Simulation summary

[r2SCAN molecular dynamics] α-cristobalite SiO2(101) with 4.9 OCH3 per nm², recoil ejection of CH3 from the surface, 6.186 eV of recoil energy imparted along the outward normal to the entire CH3 moiety, attached via 1 C–O bond with its C lying 1.02 Å beneath the topmost atom, 1.63 nm² simulation cell, 0 K, single run: surface-normal KE of CH3 at 6.09 fs = 4.82 eV, surface-normal KE of CH3 at 13.88 fs = 2.71 eV, surface-normal KE of CH3 at 23.36 fs = 1.27 eV, surface-normal KE of CH3 at 38.75 fs = 0.48 eV, surface-normal KE of CH3 at 65.75 fs = 0.15 eV, surface-normal KE of CH3 at 109.25 fs = 0.08 eV